Crystal; Case; Functional; Remark; Result
reaction Ti(N(CH3)2)Cl* → TiCl* + N(CH3)2* on Si/Ti-terminated Ti5Si3(0001); -; rev-vdW-DF2; "this method puts whole depositions too far uphill; the program warned about an electronic state"; surface reaction energy ΔE, each adsorbate in its own cell -0.05 eV
β-ZrF4(100); ligand transfer F* + Al(C2H5)3 → C2H5* + AlF(C2H5)2, which hands C2H5 to a top Zr atom (originally bonded to 6 F), 1.54 nm² cell; r2SCAN+rVV10; "not checked against measurements; the product has a lower form"; "net reaction energy including product desorption, relative to the separated reactants 0.59 eV; desorption energy of the product molecule 2.52 eV"